compound	symmetry	case	theory	remark	result
Li2Al	C2/m	-	PBEsol	-	electronic density of states near the Fermi level (within about 0.2 eV) 0.307 states/eV per atom
LiScC	F-43m	-2% uniaxial strain along [111]	PBE0	-	theoretical E_gap 2.31 eV
Cu2NiPt	P4/mmm	using the Cu2NiCo cell parameters	PBEsol+SOC	doubtful: the average over energy may be far from the value at the Fermi level itself, and can even change the other way	electronic density of states near the Fermi level (within about 0.2 eV) 0.938 states/eV per atom
tetragonal SrC2	I4/mmm	+1% biaxial strain in the (100) plane	PBEsol	-	theoretical E_gap 1.45 eV
1T-platinum ditelluride	-	strained +2.25% in shear between [1-100] and [11-20]	r2SCAN	-	lowest zone-centre optic mode frequency (negative when imaginary) 107.5 cm^-1
MgCd2Zn3O6	P3m1	-	B3LYP	-	volume per atom 13.7 Å³/atom
GaBAs2	P-4m2	at 3 gigapascals	PBEsol	-	lowest zone-centre optic mode frequency (negative when imaginary) 104.3 cm^-1; average κ_L at room temperature 57.19 W/m·K; lattice thermal conductivity κ_⊥ (normal to c) at room temperature 61.42 W/m·K; isotropic average of the lattice thermal conductivity tensor at room temperature in the absence of isotopic disorder 60.04 W/m·K
CuZnGaSe3	Cm	-	PET-OMat-S+D3(BJ) (machine-learned potential)	without LO-TO splitting	highest Γ-point phonon frequency 262 cm^-1
TaW2MoAs4	Pmm2	-	rev-vdW-DF2	doubtful: it includes the strain energy of another functional's geometry	formation energy from the elements -0.04 eV atom⁻¹
B20 PtAl	P2_13	(111) in-plane biaxial strain of +1.6%	r2SCAN	without LO-TO splitting	highest Γ-point phonon frequency 336 cm^-1
K3HCl2	P-3m1	-	GAM	-	K_0 16 GPa
ordered Cs0.5Rb0.5CuBr0.5Cl1.5	Cm	-	r2SCAN	-	volume per atom 28.4 Å³/atom
TiRu4	I4/m	-	mBEEF	doubtful: it includes the strain energy of another functional's geometry	formation energy from the elements -0.14 eV atom⁻¹
GeAsSe	Pnna	+1.5% [010] uniaxial strain	r2SCAN+D3(BJ)	-	total energy per atom referenced to zero strain 0.949 meV per atom; uniaxial stress (tension positive) 0.799 GPa
Ag2CdVS2Te2	Fmm2	-	PBEsol	-	lowest zone-centre optic mode frequency (negative when imaginary) 32.46 cm^-1
Si2Ge3C	Imm2	at 10 gigapascals	r2SCAN	-	volume per atom 16.5 Å³/atom